{"formula": "InMg₂AgS₄", "sg": "I4̄2m", "case": "Co-on-Mg substitution (CoMg)", "xc": "r²SCAN with HSE06 band edges", "number of singly occupied orbitals in the +1 charge state": 4, "number of singly occupied orbitals in the 0 charge state": 3}
{"formula": "Ca₅BaTe₆", "sg": "C2/m", "case": "Ba-site vacancy (VBa)", "xc": "r²SCAN+rVV10 with HSE06 band edges", "number of singly occupied orbitals in the -1 charge state": 1, "number of singly occupied orbitals in the -2 charge state": 0.00}
{"formula": "Sr2BN2F", "sg": "Pnma", "case": "Li on Sr's site, site 4c at 0.18 0.25 0.52", "xc": "r²SCAN with HSE06 band edges", "remark": "further charges may be stable", "number of singly occupied orbitals in the 0 charge state": 1, "number of singly occupied orbitals in the -1 charge state": 0.00}
{"formula": "Gd2S3-type Y₂O₃", "case": "Y self-interstitial (Yᵢ)", "xc": "r²SCAN with HSE06 band edges", "remark": "further charges may be stable", "number of singly occupied orbitals in the +3 charge state": 0.00, "number of singly occupied orbitals in the +2 charge state": 1}
{"formula": "La4Bi2O9", "sg": "P1", "case": "La vacancy, site 1a at 0.05 0.68 0.36", "xc": "r²SCAN with HSE06 band edges", "remark": "further charges may be stable", "number of singly occupied orbitals in the 0 charge state": 1, "number of singly occupied orbitals in the -1 charge state": 0.00, "number of singly occupied orbitals in the -3 charge state": 0.00}
{"formula": "CaO₂", "sg": "C2/c", "case": "O-site vacancy (VO)", "xc": "r²SCAN with HSE06 band edges", "number of singly occupied orbitals in the 0 charge state": 0.00, "number of singly occupied orbitals in the -1 charge state": 1, "number of singly occupied orbitals in the -2 charge state": 0.00}
{"formula": "rutile TiO₂", "case": "O-site vacancy (VO)", "xc": "r²SCAN with HSE06 band edges", "remark": "further charges may be stable", "number of singly occupied orbitals in the +2 charge state": 0.00, "number of singly occupied orbitals in the +1 charge state": 1}
{"formula": "CdMg₂S₃", "sg": "Fdd2", "case": "Li-on-Cd substitution (LiCd)", "xc": "r²SCAN with HSE06 band edges", "number of singly occupied orbitals in the +1 charge state": 0.00, "number of singly occupied orbitals in the 0 charge state": 1, "number of singly occupied orbitals in the -1 charge state": 0.00}